{"compound": "GdPd", "space_group": "Cmcm", "method": "r²SCANh", "spin moment at the Gd site [Bohr magnetons]": 7.18}
{"compound": "rock-salt GdAs", "method": "LAK", "spin moment at the Gd site [Bohr magnetons]": 7.05}